DFT results

Compound & Space group & Case & Functional & Remark & Result \\
\hline
amorphous ternary oxide containing gallium and zinc in a mole ratio of 2 to 1 & - & O atom (neighbours Ga at 1.83 Å (which has 3 O), Ga at 1.86 Å (4 O), Zn at 2.07 Å (4 O); 2.69 Å from the defect) at an O vacancy (charge +1; the missing O was bonded to 3 Ga; nearest metals Ga at 1.6 Å, Ga at 1.9 Å, Ga at 2.2 Å, Zn at 3.4 Å and Ga at 3.5 Å) & HSE06 on r2SCAN geometries & not checked against measurements; a learned potential made the glass; this form is never the stable one in HSE06 & isotropic ¹⁷O hyperfine constant a_iso -42.7 MHz; ¹⁷O hyperfine principal value (smallest in magnitude) -27.1 MHz; intermediate-magnitude principal component of the oxygen-17 hyperfine interaction -27.9 MHz; ¹⁷O HFC tensor principal value of greatest magnitude -73.0 MHz \\
F-transfer step from adsorbed CF2C(O)O to the Ir(111) surface, CF2C(O)O* → CFC(O)O* + F* & - & - & harmonic transition-state theory on RPBE//rev-vdW-DF2 & - & log₁₀ of the forward rate constant k_f (s⁻¹) at 200 °C 10.1; log₁₀ of the forward rate constant k_f (s⁻¹) at 300 °C 10.6; log₁₀ of the forward rate constant k_f (s⁻¹) at 400 °C 11.0; log10(k_rev/s⁻¹) at 300 °C, per site at unit coverages 7.5 \\
titanium atom replacing molybdenum next to a missing tellurium atom in a free-standing 2H-MoTe2 monolayer & - & - & HSE06 & the spin is unsure; such sites, shapes and spins missed their lab check & spin magnetic moment per supercell, charge state +1 3 μ_B \\
electron-attachment-induced cleavage of vapor-phase SnH2F into neutral SnH2 and the atomic fluorine anion & - & - & r2SCAN-D4//ωB97X-D3(BJ) & not checked against measurements & thermochemical onset at 0 K 0.78 eV \\
gas-phase reaction Hf(CH3O)(MeCp)2(CH3) + SiH3NHSiH3 → Hf(N(SiH3)2)(CH3O)(MeCp)(CH3) + MeCpH & - & second reactant: a molecular model of an imide bridge; surface modeled: silicon nitride; MeCpH: 1-methylcyclopentadiene & r2SCAN-D4//ωB97X-D3(BJ) & not checked against measurements & H(TS) − H(separated reactants) at 298 K on the singlet (S = 0) surface 95.5 kJ mol⁻¹ \\
interstitial oxygen in amorphous Ga2O3 & - & peroxo species when q = 0, r(O–Ga) = 1.92, 2.08 Å and, for the partner atom, r(O′–Ga) = 1.89, 2.10 Å & HSE06 (relaxed in HSE06) & a learned potential made the glass; not checked against measurements, and a related check on crystals missed; the RPA puts such levels lower in energy; one site in one model; includes a lasting rearrangement of the glass & (0/-2) charge transition level below the CBM 1.69 eV \\
wurtzite AlN & P63mc & V on Al's site, neutral, 2 unpaired electrons, 1e20 defects/cm³, averaged over directions & r2SCAN + T-matrix and Boltzmann transport & this method missed its lab check; leaves out scattering by the defect's spin or reorientation & lattice thermal conductivity at 300 K with a boundary scattering length of 20 nm 31.0 W/m-K; lattice thermal conductivity at 300 K with a boundary scattering length of 100 nm 68.1 W/m-K; lattice thermal conductivity at 300 K with a boundary scattering length of 1000 nm 119 W/m-K \\
free pair of neutral helium and silver atoms & - & lowest-lying state found, unrestricted orbitals & scalar-relativistic r2SCAN & - & net number of unpaired electrons at 2.2 Å 1; net number of unpaired electrons at 2.4 Å 1; net number of unpaired electrons at 2.6 Å 1; net number of unpaired electrons at 2.8 Å 1 \\
wurtzite ZnO & - & N interstitial (N_i), charge +1, spin 1, about Cs symmetry, nucleus: O with 4 Zn at 1.91 to 1.99 Å, 3.75 Å from the atom with the most spin, mean of 2 alike & HSE06 & - & a_iso(¹⁷O) -1.92 MHz; anisotropic ¹⁷O hyperfine coupling constant b (A∥ = a + 2b) -0.71 MHz; quadrupolar coupling constant χ of oxygen-17 -1.14 MHz; η 0.72; net unpaired spin inside the atomic Voronoi polyhedron 0.006 electrons; p-projected spin magnetization within the atom's PAW sphere 0.005 electrons \\
reactant complex of the gas-phase reaction Si(CH3)3(NHSi(CH3)3) + Si(O)(OSiH3)2 → Si(CH3)3(NHSi(OSiH3)2(OSi(CH3)3)) & - & singlet; second reactant: a molecular model of a silanone, which is an Si=O; surface modeled: silica & ωB97X-D3(BJ) & - & S − S(separated reactants) at 298 K and 1 bar -215.4 J/(mol K); overall charge on the first reactant's atoms by Hirshfeld (stockholder) partitioning 0.41 e \\
SiO2 (amorphous, OH surface density 4.1/nm²) & - & etch step (*O)2SiF2 + H2O(g) + H2O(g) → (*O)SiF2(OH) + *OH + H2O(g) (H2O breaking the Si-O back bond, with a second H2O as the proton's relay; once the site has reacted with 1 HF), cleavage of the 1.61 Å bond of the Si initially coordinated by F at 1.57 and 1.58 Å and O at 1.60 and 1.61 Å, cell area 1.45 nm² & transition-state theory on HSE06-D3(BJ)//r2SCAN+rVV10 & r2SCAN+rVV10 missed its lab check on barriers; one patch of a glass that a learned potential made; one site of one small amorphous model; the surface is metastable, as it has a lower form & decadic logarithm of the barrier-crossing rate constant in s⁻¹ from the adsorbed state at 25 °C -4.6; decadic logarithm of the barrier-crossing rate constant in s⁻¹ from the adsorbed state at 250 °C 1.8; decadic logarithm of the barrier-crossing rate constant in s⁻¹ from the adsorbed state at 600 °C 5.1 \\
InMe3 adsorbed on bare TiN(111), ending in Ti & - & coverage 1.08 per nm², reacted: split into InCH3 (on Ti) and 2 × CH3 (on Ti), 2 In-C bonds opened & r2SCAN+rVV10 & may include a change of the slab's magnetic state; the slab's magnetism is unchecked; the slab's magnetism is probably much exaggerated & total Bader charge on the initial adsorbate atoms -2.05 e; work function change upon adsorption -0.55 eV; absolute value of the Hirshfeld magnetic moment on the adsorbate 0.12 μ_B \\
sinoite (Si2N2O) & - & H–N defect pair (H_i–N_O), charge 0, Cs symmetry, atom: the defect's N, with 1 H and 2 Si as neighbours & r2SCAN & - & Einstein wavenumber ν̃_E in the stiffest direction with the remaining atoms held fixed 1036 cm^-1; ν̃_E (intermediate-stiffness axis, all other atoms fixed) 984 cm^-1; lowest principal Einstein frequency of the atom with the rest of the lattice held fixed 313 cm^-1 \\
GaInZnO4 & R3m & Pt substituting for Zn (Pt_Zn), dopant-favourable growth limit, (Δμ_Pt, Δμ_Zn) = (0, -2.03) eV with respect to the elements & r2SCAN with HSE06 band edges & not checked against measurements & energy of formation for net charge +2 with the electron chemical potential at the VBM -1.05 eV; energy of formation for net charge +1 with the electron chemical potential at the VBM 0.33 eV; energy of formation for net charge 0 with the electron chemical potential at the VBM 2.57 eV; defect formation energy E^f for a mid-gap Fermi level 1.84 eV \\
clean Mo(110) & - & reaction C4H7O* + H2O → butanal + OH* at a full inhibitor layer of butanal (bound by butanal → C4H7O* + ½ H2; 5.9 per nm²), 1.54 nm² supercell & RPBE//r2SCAN+rVV10 & r2SCAN+rVV10 missed its lab check on layers' densities and losses; the reference surface relaxed to a lower form & reaction energy to the adsorbed products, relative to the separated reactants 0.18 eV; energy of the separated products relative to the separated reactants -1.26 eV; overall reaction energy, separated reactants to separated products (annealed surface) -1.25 eV; by-product desorption energy -1.44 eV \\
oxygen vacancy in amorphous mixed In–Zn oxide, metal ratio In:Zn = 1:3 & - & structure 1, 153 atoms per cell & HSE06 (relaxed in HSE06) + transition-state theory with r2SCAN prefactors & a learned potential made the glass; not checked against measurements & lg(D / cm² s⁻¹) at 100 °C, Fermi level at E_C, with trapping at charge 0 -13.2; lg(D / cm² s⁻¹) at 200 °C, Fermi level at E_C, with trapping at charge 0 -10.7; lg(D / cm² s⁻¹) at 300 °C, Fermi level at E_C, with trapping at charge 0 -9.2; lg(D / cm² s⁻¹) at 400 °C, Fermi level at E_C, with trapping at charge 0 -8.2 \\